Simulation summary

transition-state theory on optB88-vdW//r2SCAN+rVV10 gives the reaction Ru(tmm)(CO)3 → Ru(tmm)(CO)2* + CO* (Ru(tmm)(CO)3 = tricarbonyl(trimethylenemethane)ruthenium) at a full inhibitor layer of butanal (bound by butanal → C4H7O* + ½ H2; 3.8 per nm²) on Ru(0001) (clean surface) (A = 1.57 nm², P = 10 Pa) (remark: not checked against measurements; from a constrained structure, not a true saddle; the inhibitors move aside, over an unknown barrier; the top may be a constrained point on the way into the layer; with estimated vibrations) a log10 of the rate constant of the reaction from the adsorbed state in s⁻¹ (250 °C) of -5.0.
HSE06 predicts that a H-for-N substitution (HN) in α-gallium nitride (neutral charge state, relaxed off-site H, interstitial-vacancy-like configuration) (remark: from a small supercell, whose images affect the defect strongly) has an on-site force constant of H (softest direction) of 2.1 eV/Å², an on-site force constant of H (intermediate direction) of 2.4 eV/Å² and an on-site force constant of H (stiffest direction) of 11.2 eV/Å².
rev-vdW-DF2 gives Cu-doped stepped Rh(211) (one dopant atom on the Rh site 4.5 Å below the surface) (remark: this method missed its lab check on pure metals) a substitution energy (Cu taken from solid Cu, Rh returned to solid Rh) of 0.42 eV.
LAK on r2SCAN geometries predicts that a Ga atom (bonded to 4 O at 1.85 to 1.87 Å) in InGaZnO₄ in a low-density amorphous state at 5.53 g/cm³ (quenched sample no. 4, free of defects) (remark: such values missed their lab check; a learned potential made the glass; the sign means little, as η is near 1) has a quadrupole coupling C_Q of ⁷¹Ga of 7.5 MHz.
ωB97M-V//r2SCAN+rVV10 gives 2,2,6,6-tetramethyl-3,5-heptanedione (enol) adsorbed on amorphous HfO2 with 6.7 OH per nm² (coverage 0.42 per nm², intact) (remark: not checked against measurements; one small patch, and a learned potential made the glass) an adsorption energy (negative if bound) of -1.77 eV.
RPBE//r2SCAN+rVV10 predicts that SiH2I2 adsorbed on clean TiN(100) (1.16 nm² surface unit cell) (remark: not checked against measurements) has a molecular adsorption energy (negative if bound) of -1.10 eV.
LDA predicts that wurtzite AlN co-doped with Ga (8.33% of cation sites) and Lu (8.33% of cation sites) (0 GPa, Al₄₀Ga₄Lu₄N₄₈ quasirandom supercell, single configuration, one polar domain) (remark: not checked against measurements) has a piezoelectric constant e33 of 1.67 C/m², a piezoelectric constant e31 of -0.64 C/m², a piezoelectric constant e15 of -0.36 C/m² and a piezoelectric constant e31,f of a clamped film of -1.25 C/m².
DD-PBE0 on HSE06 geometries gives interstitial Al in alpha-Al2O3 (space group R-3c) (charge -2, spin 1/2, about C3 symmetry, nucleus: Al with 3 O at 1.80 Å and 1 Al at 2.25 Å, part of the defect, 2.42 Å from the atom with the most spin) (remark: the state is in doubt) a quadrupole coupling eQVzz/h of ²⁷Al of -25.5 MHz and a net spin on the atom (in its Voronoi cell) of 0.314 electrons.
a mean-field microkinetic model on r2SCAN+rVV10//rev-vdW-DF2 (worse than guessing on published processes) predicts that thermal ALD of Mo on Mo(110) using MoF₅ and CH₃CH₂OH (doses: 10 Pa for 2 s then 100 Pa for 10 s, with 5 s purges) (remark: this model missed its lab check; no growth of Mo; that may be false, as this functional puts deposition too far uphill) has a net Mo growth per cycle (100 °C) of 0.00 atoms/nm².
ωB97M-V/SMD//B3LYP-D4 predicts that the intermediate in the aqueous cleavage of the Si-Si bond of SiH(SiH3)2-SiH3 (a cluster model of silicon) by HF2⁻ with NH4⁺ (3 further explicit waters, etchant at 1 mol/L, its parts already together, associative path; at this point: adduct) has a Si-Si Wiberg bond order (bond to the leaving group) of 0.82, an intrinsic atomic orbital charge on the central Si of 0.32 e, an intrinsic atomic orbital charge on the leaving Si of 0.20 e and a Si-F Wiberg bond order (new bond) of 0.24.
HSE06 on r2SCAN geometries gives interstitial Co at the Frank partial of interstitial type in Si (space group Fd-3m) (Burgers vector 1/3⟨111⟩, line along ⟨110⟩, fault plane (111), core structure: 5/7 ring, with every atom fourfold, one defect per 15.4 Å of line) (remark: the same calculation in r2SCAN missed its lab check) a binding energy to the dislocation (positive if they attract, Fermi level 0.19 eV above the valence band) of 0.17 eV and a binding energy to the dislocation (positive if they attract, Fermi level 0.8 eV above the valence band) of 0.48 eV.
dielectric-dependent range-separated hybrid r2SCAN predicts that h-BN (monolayer, free-standing), defect: Ag_B has a most stable charge with Fermi level in mid gap of 0.00 e, a highest stable charge of 1 e and a lowest stable charge of -2 e.
ωB97M-V//ωB97X-D3(BJ) gives the gas-phase dissociation AlCpH2⁻ (rearranged) → AlCpH + H⁻ (remark: not checked against measurements; the ion is at best metastable) a dissociation energy at 0 K of 2.63 eV.
ωB97M(2)//PBE0-D3(BJ) gives the gas-phase reaction Rh(EtCp)(chd) → Rh(cyclo[CH2CHCHCHCHCH]) + EtCpH (EtCpH: 1-ethylcyclopentadiene, chd: 1,3-cyclohexadiene) (remark: the same calculation in ωB97M-V missed its lab check on main-group barriers; the saddle lies below the separated products) an activation enthalpy at 298 K (one step) of 308.8 kJ/mol.
r2SCAN gives an O atom (bonded to 2 Ga and 2 Zn; 3.40 Å from the defect) at interstitial H (charge -1; as H on metal; nearest metals Zn at 1.6 Å, Zn at 1.9 Å, Zn at 2.6 Å, Ga at 2.8 Å and Zn at 3.2 Å) in amorphous In-Ga-Zn oxide (In:Ga:Zn = 1:1:2) (remark: such values missed their lab check; a learned potential made the glass; usually not the lowest form at this charge) a quadrupole coupling C_Q of ¹⁷O of -1.93 MHz and a field-gradient asymmetry η of 0.25.
ωB97M-V/SMD//B3LYP-D4 predicts that Si-Si scission by HF₂⁻(aq) (Si model cluster: Si(SiH₃)₂(OH)-SiH₃) (no further explicit waters, etchant at 1 mol/L, associative path) (remark: this method missed its lab check; with so few waters the separated reactants lie too high, so the etchant seems too reactive) has an electronic energy of the reactant complex relative to the separated reactants of -34.1 kJ/mol, an electronic energy of the first transition state relative to the separated reactants (Si-F forms and H transfer) of 8.2 kJ/mol, an electronic energy of the intermediate relative to the separated reactants (adduct) of -25.3 kJ/mol, an electronic energy of the second transition state relative to the separated reactants (Si-Si breaks and 2 H transfers) of 22.1 kJ/mol and an electronic energy of the product complex relative to the separated reactants of -154.4 kJ/mol.
ωB97M(2)//PBE0-D3(BJ) gives the gas-phase reaction Pd(EtCp)2 → Pd(EtCp) + EtCp (remark: not checked against measurements; a ground state's spin is unsure) a bond dissociation enthalpy at 298 K of 266.1 kJ/mol.
r2SCAN+rVV10 predicts that a shorted capacitor of wurtzite Al0.67Sc0.33N (0001) on Pt(111) and under Ti-ended TiN(111) (8 cation planes thick, ordered alloy with zigzag chains of the rarer cation, fcc Pt and rock-salt TiN strained to fit the film, abrupt single-domain model, polarized away from the top interface, at the interface that the polarization points toward) (remark: not checked against measurements; the top electrode is strained by up to 5.6%) has a distance from the film's outermost cations to the electrode's first plane of 2.40 Å, a buckling of the electrode's first plane of 0.09 Å, a Bader charge of the nearer half of the electrode of -5.48 e/nm², a mean Bader charge of the film's outermost N of -2.18 e and a greatest height of the film's N beyond its outermost cations of -0.50 Å.
transition-state theory on ωB97M-V//r2SCAN+rVV10 predicts that tricarbonyl(trimethylenemethane)ruthenium adsorbed on a full inhibitor layer of acetic acid (bound by AcOH + OH* → C2H3O2* + H2O; 4.5 per nm²), less one molecule per cell, on monoclinic ZrO₂(1̄11), hydroxylated (4.5 bridging OH per nm²) (A = 1.33 nm², P = 10 Pa) (remark: not checked against measurements; with estimated vibrations) has a log10 of the equilibrium fractional coverage by the intact molecule, ignoring reactions (250 °C) of -4.8.
PBEsol predicts that P42/nmc Hf₀.₅Zr₀.₅O₂ containing 3.12% uncompensated V_O per O site (zero pressure, one Hf₁₆Zr₁₆O₆₂ SQS) (remark: the same calculation in r2SCAN+rVV10 missed its lab check) has an energy relative to the polar Pca21 phase of 42.9 meV per formula unit.
DLPNO-CCSD(T)/CBS//B3LYP-D4 plus ωB97M-V/SMD solvation predicts that Si(OH)₃-SiH₃ + 2 HF (aqueous Si–Si cleavage, Si cluster model) (associative reaction path, 1 M etchant as a preformed complex, 3 added explicit waters) (remark: this method missed its lab check) has a Gibbs energy barrier at 25 °C (largest rise from the reactants or any minimum reached first) of 88.3 kJ/mol and a log10 of the Eyring rate per bond in s⁻¹ (25 °C, 1 mol/L of preassociated etchant) of -2.7.
r2SCAN gives a Zn atom (bonded to 4 O; 3.94 Å from the defect) at an O vacancy holding one H (charge -1; as H on metal; the missing O was bonded to 3 Ga; nearest metals In at 1.6 Å, Zn at 1.7 Å, In at 2.6 Å, Ga at 2.7 Å and Zn at 3.9 Å) in amorphous oxide with a metal composition of In:Ga:Zn = 1:2:1 (remark: not checked against measurements; a learned potential made the glass; metals trap two of the electrons, and in HSE06 such forms are almost never as stable as charge +1; without the cell's charged background, about 0.2 eV higher per unit of positive charge; with the core hole its sign may differ) an initial-state Zn 1s binding-energy shift (relative to its element's mean in the defect-free film) of 0.24 eV and an initial-state Zn 1s binding-energy shift (relative to the same atom without the defect) of -0.17 eV.
DD-PBE0 on HSE06 geometries gives interstitial O in alpha-quartz SiO2 (space group P3221) (charge -1, spin 1/2, about C1 symmetry, nucleus: Si with 5 O at 1.65 to 1.82 Å, 1.82 Å from the atom with the most spin) a net spin on the atom (in its Voronoi cell) of -0.017 electrons.
r2SCAN-D4//ωB97X-D3(BJ) gives the gas-phase dissociative ionization e⁻ + GeMe2Br2 → GeMeBr2⁺ + CH3 + 2 e⁻ (remark: not checked against measurements) a thermochemical threshold energy at 0 K of 10.55 eV.